First-principles data

When a surface Ni atom (bonded to 6 Al and 3 Ni, and to C of the adsorbate; 0.1 Å below the adsorbate-free surface's top heavy atom; one of 2 alike) beside reacted Cr(CO)6 (split into C5CrO5 (on Al and Ni) and CO (on Ni)) on bare NiAl(110) (coverage 1.08 per nm²) is calculated with PBEsol ΔSCF on r²SCAN+rVV10 geometries (remark: its lab check passed, but had no case like this; other products may be lower), the Ni 2p3/2 core-level binding energy relative to EF (calibrated against one experimental peak) is 852.91 eV and the ΔBE(Ni 2p3/2) vs. the substrate peak is 0.04 eV. When a surface Ni atom (bonded to 4 Si, and to C of the adsorbate; level with the adsorbate-free surface's top heavy atom) beside reacted CF3COOH (split into OH (on Si) and C2F3O (on Ni and Si)) on clean NiSi(010) surface (indexed in Pnma with b as the shortest axis) (coverage 0.89 per nm²) is calculated with RPBE ΔSCF on r²SCAN+rVV10 geometries (remark: its lab check passed, but had no case like this; the thin slab distorts; the surface is metastable, as it has a lower form; its calibration, in a metal, may not carry over; other products may be lower), the Ni 2p3/2 core-level binding energy relative to EF (calibrated against one experimental peak) is 853.00 eV.